Cs3Bi (Fm-3m), temperature: 300, bands: hse06, carriers: electrons, doping: 19 | phonons at Γ and the response to a field (r2SCAN+rVV10) | static permittivity, as AMSET was given it: 16.2 | polar phonon's effective energy: 8 meV
TaCu<sub>3</sub>Po<sub>4</sub> (P-43m), temperature: 900, bands: hse06, carriers: electrons, doping: 19 | phonons at Γ and the response to a field (r2SCAN) | static permittivity, as AMSET was given it: 10.5 | polar phonon's effective energy: 9 meV
RhGeTe (Pbca) | phonons at Γ and the response to a field (r2SCAN) | static permittivity, as AMSET was given it: 30.1 | polar phonon's effective energy: 28 meV
K<sub>4</sub>ZnGa<sub>12</sub>P<sub>10</sub> (I-43m), temperature: 600, bands: hse06, carriers: electrons, doping: 19 | phonons at Γ and the response to a field (r2SCAN) | static permittivity, as AMSET was given it: 14.8 | polar phonon's effective energy: 27 meV
Rb2Na2Sn2Sb2BrCl (R3m), temperature: 600, bands: hse06, carriers: electrons, doping: 19 | phonons at Γ and the response to a field (r2SCAN+rVV10) | static permittivity, as AMSET was given it: 10.4 | polar phonon's effective energy: 18 meV
Sn<sub>3</sub>SeS<sub>2</sub> (Pnma), temperature: 900, bands: hse06, carriers: electrons, doping: 19 | phonons at Γ and the response to a field (r2SCAN+rVV10) | static permittivity, as AMSET was given it: 28.6 | polar phonon's effective energy: 28 meV
monoclinic gallium telluride (C2/m) | phonons at Γ and the response to a field (r2SCAN+rVV10) | static permittivity, as AMSET was given it: 10.7 | polar phonon's effective energy: 23 meV
CuGaTeSe (Cc), temperature: 600, bands: hse06, carriers: holes, doping: 19 | phonons at Γ and the response to a field (r2SCAN+rVV10) | static permittivity, as AMSET was given it: 12.8 | polar phonon's effective energy: 27 meV
Cd<sub>4</sub>Sb<sub>3</sub>As (P2<sub>1</sub>), temperature: 600, bands: hse06, carriers: holes, doping: 19 | phonons at Γ and the response to a field (r2SCAN+rVV10) | static permittivity, as AMSET was given it: 29.7 | polar phonon's effective energy: 10 meV
LuAgMgTe<sub>3</sub> (R3m), temperature: 600, bands: hse06, carriers: electrons, doping: 19 | phonons at Γ and the response to a field (r2SCAN) | static permittivity, as AMSET was given it: 12.7 | polar phonon's effective energy: 19 meV
CaZn2As2 (P-3m1), temperature: 600, bands: hse06, carriers: electrons, doping: 19 | phonons at Γ and the response to a field (r2SCAN) | static permittivity, as AMSET was given it: 18.9 | polar phonon's effective energy: 30 meV
BaPTe<sub>3</sub> (P2<sub>1</sub>/c), temperature: 900, bands: hse06, carriers: holes, doping: 19 | phonons at Γ and the response to a field (r2SCAN) | static permittivity, as AMSET was given it: 11.4 | polar phonon's effective energy: 12 meV
GeSiTe<sub>3</sub> (R-3), temperature: 600, bands: hse06, carriers: electrons, doping: 19 | phonons at Γ and the response to a field (r2SCAN+rVV10) | static permittivity, as AMSET was given it: 10.4 | polar phonon's effective energy: 25 meV
GeSiBr (P-3m1), temperature: 300, bands: hse06, carriers: electrons, doping: 19 | phonons at Γ and the response to a field (r2SCAN+rVV10) | static permittivity, as AMSET was given it: 8.5 | polar phonon's effective energy: 9 meV
CuScOSe (P4/nmm), temperature: 600, bands: hse06, carriers: holes, doping: 21 | phonons at Γ and the response to a field (r2SCAN) | static permittivity, as AMSET was given it: 34.4 | polar phonon's effective energy: 31 meV
InGaTe5 (I-4), temperature: 600, bands: hse06, carriers: electrons, doping: 19 | phonons at Γ and the response to a field (r2SCAN+rVV10) | static permittivity, as AMSET was given it: 22.3 | polar phonon's effective energy: 18 meV